crystal  case  method  remark  result
monoclinic (P21/c) HfO2 with Nd on 18.8% of the cation sites and compensating vacancies on 4.69% of the O sites  stress-free, one quasi-random Hf26Nd6O61 cell  r2SCAN+rVV10  -  average transverse effective charge Z*_T of Nd 4.11 e; average transverse effective charge Z*_T of Hf 5.02 e; average transverse effective charge Z*_T of O -2.55 e
tetragonal (P42/nmc) ZrO2:Nd with Nd at a cation-site fraction of 6.25% and compensating V_O at an O-site fraction of 1.56%  Zr30Nd2O63 SQS supercell, one configuration, matched to the polar phase's (001) plane at +2% biaxial strain, own lowest-energy orientation  r2SCAN+rVV10  the tetragonal cell is distorted, and is tetragonal only on average  average transverse effective charge Z*_T of Nd 4.12 e; average transverse effective charge Z*_T of Zr 5.31 e; average transverse effective charge Z*_T of O -2.66 e